AlB2-type TiB$_2$ by optB86b-vdW -> DOS within ~0.2 eV of E$_F$ 0.136 states/eV per atom